{"formula": "amorphous gallium-zinc oxide (5:1 Ga:Zn)", "case": "Ga atom (neighbours O at 1.81, 1.82, 1.87 and 1.88 Å; nearest metal Ga at 3.10 Å; 4.89 Å from the defect) at an O vacancy holding one H (charge 0; as H on metal; the missing O was bonded to 2 Ga and 2 Zn; nearest metals Zn at 1.8 Å, Ga at 1.9 Å, Ga at 2.0 Å, Zn at 2.2 Å and Ga at 3.3 Å)", "xc": "HSE06 on r2SCAN geometries", "remark": "not checked against measurements; a learned potential made the glass; it may ionize in a larger cell; this method's Ga and In couplings were 30 to 70% too small in two measured radicals; the isotropic part lacks core polarization; this form is never the stable one in HSE06", "Fermi contact term of the ⁶⁹Ga nucleus [MHz]": 150, "⁶⁹Ga principal hyperfine coupling (smallest in magnitude) [MHz]": 145, "intermediate-magnitude ⁶⁹Ga A-tensor principal component [MHz]": 145, "⁶⁹Ga HFC tensor principal value of greatest magnitude [MHz]": 158}
{"formula": "amorphous gallium-zinc oxide (2:1 Ga:Zn)", "case": "Ga atom (neighbours O at 1.87, 1.89 and 1.93 Å; nearest metal Ga at 2.98 Å; 3.31 Å from the defect) with the most spin in its sphere at an O vacancy holding one H (charge 0; as H on metal; the missing O was bonded to 2 Ga and 1 Zn; nearest metals Ga at 1.8 Å, Ga at 1.9 Å, Zn at 3.3 Å, Ga at 3.3 Å and Ga at 3.3 Å)", "xc": "DFT-r2SCAN", "remark": "not checked against measurements; a learned potential made the glass; the structure isn't a minimum in HSE06; it may ionize in a larger cell; this method's Ga and In couplings were 30 to 70% too small in two measured radicals; the isotropic part lacks core polarization; this form is never the stable one in HSE06", "Fermi contact term of the ⁶⁹Ga nucleus [MHz]": 3154, "⁶⁹Ga principal hyperfine coupling (smallest in magnitude) [MHz]": 3091, "intermediate-magnitude ⁶⁹Ga A-tensor principal component [MHz]": 3091, "⁶⁹Ga HFC tensor principal value of greatest magnitude [MHz]": 3280}
{"formula": "In-Ga-Zn oxide (amorphous, 1:3:6 metal atomic ratio)", "case": "Ga atom (neighbours O at 1.88, 1.90 and 1.90 Å; H at 2.13 Å; nearest metal Zn at 2.72 Å; 1.7 Å from the defect) with the most spin in its sphere at an O vacancy with one H 2.3 Å away (charge 0; as H on metal; the missing O was bonded to 1 Ga and 2 Zn; the metals nearest to the vacant site are Ga at 1.7 Å, Zn at 1.8 Å, Zn at 2.2 Å, Zn at 2.6 Å and Ga at 3.2 Å)", "xc": "HSE06 on r2SCAN geometries", "remark": "not checked against measurements; a learned potential made the glass; this method's Ga and In couplings were 30 to 70% too small in two measured radicals; the isotropic part lacks core polarization; this form is never the stable one in HSE06", "Fermi contact term of the ⁶⁹Ga nucleus [MHz]": 2340, "⁶⁹Ga principal hyperfine coupling (smallest in magnitude) [MHz]": 2273, "intermediate-magnitude ⁶⁹Ga A-tensor principal component [MHz]": 2274, "⁶⁹Ga HFC tensor principal value of greatest magnitude [MHz]": 2474}
{"formula": "low-density amorphous InGaZnO4 (5.24 g/cm³)", "case": "Ga atom (neighbours O at 1.82, 1.83 and 1.92 Å; nearest metal Zn at 2.85 Å; 1.75 Å from the defect) with the most spin in its sphere at an O vacancy holding one H (charge 0; as H on metal; the missing O was bonded to 1 In, 1 Ga and 1 Zn; nearest metals In at 1.5 Å, Ga at 1.8 Å, Zn at 2.2 Å, Zn at 3.4 Å and Zn at 3.5 Å)", "xc": "HSE06 on r2SCAN geometries", "remark": "not checked against measurements; a learned potential made the glass; this method's Ga and In couplings were 30 to 70% too small in two measured radicals; the isotropic part lacks core polarization; this form is never the stable one in HSE06", "Fermi contact term of the ⁶⁹Ga nucleus [MHz]": 1392, "⁶⁹Ga principal hyperfine coupling (smallest in magnitude) [MHz]": 1337, "intermediate-magnitude ⁶⁹Ga A-tensor principal component [MHz]": 1341, "⁶⁹Ga HFC tensor principal value of greatest magnitude [MHz]": 1499}
{"formula": "Ga2O3 with an amorphous structure", "case": "Ga atom (neighbours O at 1.83, 1.84, 1.85 and 1.92 Å; nearest metal Ga at 2.82 Å; 7.32 Å from the defect) at an O vacancy holding one H (charge 0; as H on metal; the missing O was bonded to 3 Ga; nearest metals Ga at 1.8 Å, Ga at 2.3 Å, Ga at 2.8 Å, Ga at 3.1 Å and Ga at 3.6 Å)", "xc": "LAK on r2SCAN geometries", "remark": "not checked against measurements; a learned potential made the glass; the isotropic part lacks core polarization; this form is never the stable one in HSE06", "Fermi contact term of the ⁶⁹Ga nucleus [MHz]": 63.6, "⁶⁹Ga principal hyperfine coupling (smallest in magnitude) [MHz]": 62.0, "intermediate-magnitude ⁶⁹Ga A-tensor principal component [MHz]": 62.2, "⁶⁹Ga HFC tensor principal value of greatest magnitude [MHz]": 66.6}